| compound | space group | method | remark | instantaneous local moment √⟨m_z²⟩ from DMFT for the frontier bands [μB] |
|---|---|---|---|---|
| HoCrO4 (holmium chromate(V)) | No. 141 | r2SCAN+DMFT on the frontier bands at 600 K | 4f moments left out | 1 |
| LuVO3 | Pnma | r2SCAN+DMFT on the frontier bands at 600 K | - | 1.99 |